Simulation summary

Ba2AuSb2 [C2/m]; r2SCAN+rVV10; absorption of a small sphere in water (400 to 700 nm) 14 μm²/μm³; absorption of a small sphere in water (700 to 1350 nm) 2.9 μm²/μm³
orthorhombic B4 Fe1 W3 [Pmm2]; r2SCAN; mean Bader basin volume (W) 12.8 Å³; mean Bader basin volume (Fe) 9.3 Å³; mean Bader basin volume (B) 7.9 Å³
monoclinic Ba2 La1 O6 Zr1 [C2/m]; r2SCAN; bulk modulus 105 GPa
orthorhombic Mg1 S3 Sr2 [Pnma]; r2SCAN; distance to the next valence band 0.14 eV
MnPd4Al [C2/m]; r2SCAN; mean Bader basin volume (Mn) 10.6 Å³; mean Bader basin volume (Pd) 17.8 Å³; mean Bader basin volume (Al) 5.8 Å³
orthorhombic Al10 Co2 Y1 [Cmcm]; r2SCAN; volume 15.2 Å³ per atom
monoclinic Al1 Ge6 Y2 [C2/m]; r2SCAN; elastic constant (C46) 1.0 GPa
monoclinic C9H5BrO2 [P2_1]; r2SCAN+rVV10; elastic constant (C11) 17.5 GPa; elastic constant (C12) 10.8 GPa; elastic constant (C13) 5.2 GPa; elastic constant (C22) 22.8 GPa; elastic constant (C23) 8.2 GPa; elastic constant (C33) 47.0 GPa
orthorhombic Al7 Cu5 Sc1 [Imm2]; r2SCAN; nearest neighbours (Cu–Al) 2.47 Å; nearest neighbours (Cu–Cu) 2.50 Å; nearest neighbours (Sc–Al) 2.93 Å
orthorhombic strontium disulfide [Immm]; r2SCAN+rVV10; nearest neighbours (S–S) 2.11 Å; nearest neighbours (Sr–S) 3.05 Å
monoclinic O6 Pd1 Sr2 Ti1 [P2_1/c]; r2SCAN; hole mass (along b) 3.4 m_e; hole mass (at 4° from a) 3.4 m_e; hole mass (at 4° from the normal to the ab plane) 4.6 m_e
tetragonal Al2 Ti5 W1 [I4/mmm]; r2SCAN; nearest neighbours (Ti–Ti) 2.75 Å; nearest neighbours (Ti–W) 2.75 Å; nearest neighbours (Ti–Al) 2.79 Å
triclinic Co1 La2 O5 [P1]; r2SCAN+U; shear modulus 42.5 GPa; Young's modulus 110 GPa; Poisson ratio 0.30; density 5.66 g/cm³; hydrostatic bulk modulus 92.0 GPa; universal anisotropy index 0.18
hexagonal Ag2 Eu1 Zn3 [P6/mmm]; r2SCAN; interband ε2 (3 eV) 7.1; interband ε2 (5 eV) 5.8
orthorhombic Nb1 S2 Se2 Tl3 [Fmm2]; r2SCAN+rVV10; electrons per atom (filled shells, S 3p) 4.5; band centre from the valence band top (filled shells, S 3p) -2.24 eV
monoclinic Dy4 N2 Te3 [P2_1/c]; r2SCAN+rVV10; mean Bader basin volume (Dy) 17.0 Å³; mean Bader basin volume (N) 17.2 Å³; mean Bader basin volume (Te) 42.5 Å³